Sr3CaF8 in I4/mmm, No. 139, Bi_{Ca} defect, substituted fraction x = 1/4 by r2SCAN → total spin moment ms of the cell 1 μ_B, maximum local spin moment 0.344 μ_B
MoReS3Te in Pm, No. 6, Sb_{Mo} defect (3-fold site), substituted fraction x = 1/4 by r2SCAN+rVV10 → a-axis lattice constant 5.794 angstrom, cell length b 3.257 angstrom, cell length c 13.24 angstrom, average distance from the dopant site to its 3 nearest neighbors 2.556 angstrom, volume change per atom 4.226 %